Simulation summary

Task: estimate the r2SCAN result for Co4Al3Si (P4/mmm).
Answer: bulk modulus 201 GPa